Within PBEsol, Sn3Ge2Si7 (space group Cm) is found to have a density of states within about 0.4 eV of the Fermi level of 0.135 states/eV per atom. Within PBEsol, Ge at the Al position (GeAl) (next to 1 N) in In6Al2N5P3 (space group P1) (1 in 4) (remark: doubtful: it relaxed to a cell whose proportions differ from the given one's by over 8%) is found to have a density of states within about 0.4 eV of the Fermi level of 0.098 states/eV per atom. Within r²SCAN+SOC, a neutral Pt interstitial (Pt_i) in CaPt2B2C (space group I4/mmm) (30-atom cell) is found to have a density of states within about 0.4 eV of the Fermi level of 0.176 states/eV per atom. Within WC, D019 MoCo3 is found to have a density of states within about 0.4 eV of the Fermi level of 0.904 states/eV per atom, a spin polarisation near the Fermi level of -0.97 % and a largest spin moment on one atom of 0.322 μB. CaAgZnSi2 (space group I-4m2) was studied in LDA, where its density of states within about 0.4 eV of the Fermi level equals 0.201 states/eV per atom. Within vdW-DF3-opt1, Au at the Pt position (AuPt) in Pt2In3 (space group P-3m1) (1 in 18) is found to have a density of states within about 0.4 eV of the Fermi level of 0.251 states/eV per atom. Within r²SCAN+SOC, a neutral Ga vacancy in La2Ga2Sn (space group P4/mbm) (30-atom cell) is found to have a density of states within about 0.4 eV of the Fermi level of 0.581 states/eV per atom. Within HISS, a neutral Ta-on-W antisite defect (TaW) (next to 3 Mo, 4 Ta and 1 W) in Ta3W4Mo2 (space group P-3m1) (36-atom cell) is found to have a density of states within about 0.4 eV of the Fermi level of 0.462 states/eV per atom. Within HSEsol, A15 niobium-germanium (space group Pm-3n) is found to have a density of states within about 0.4 eV of the Fermi level of 0.895 states/eV per atom. A neutral Fe-site vacancy (VFe) in Fe4Co4Ni5 (space group I4/m) (26-atom cell) was studied in vdW-DF2, where its density of states within about 0.4 eV of the Fermi level equals 1.028 states/eV per atom, its spin polarisation near the Fermi level equals -51.79 %, its net spin moment of the cell equals 36.92 μB and its largest spin moment on one atom equals 2.672 μB. Ba2Mg2Ga (space group P-1) was studied in HSE06, where its density of states within about 0.4 eV of the Fermi level equals 0.545 states/eV per atom. Lu at the Gd position (LuGd) in GdCd2 (space group P6/mmm) (25% Lu) was studied in HISS, where its density of states within about 0.4 eV of the Fermi level equals 0.474 states/eV per atom, its spin polarisation near the Fermi level equals 16.71 %, its net spin moment of the cell equals 23.36 μB and its largest spin moment on one atom equals 7.457 μB.